Calculated properties

At the r2SCAN meta-GGA level, a random mixed crystal of Cu2V0.5As1.5O7 [C2/c] shows an alloy formation energy relative to the end members of -0.5 meV atom⁻¹, a mixing enthalpy interaction parameter of -0.014 eV per shared site, a net spin magnetic moment per atom of 0.00 Bohr magnetons per atom, a volumetric mass density of 4.45 g/cm3 and a (V − V_Vegard)/V_Vegard of 0.3 %.

According to r2SCAN meta-GGA, a random mixed crystal of Nb0.25Mn0.75Rh [Pm-3m] has an alloy formation energy relative to the end members of -53.1 meV atom⁻¹, a mixing enthalpy interaction parameter of -0.567 eV per shared site, a net spin magnetic moment per atom of 0.00 Bohr magnetons per atom, a volumetric mass density of 9.49 g/cm3 and a (V − V_Vegard)/V_Vegard of 1.3 %.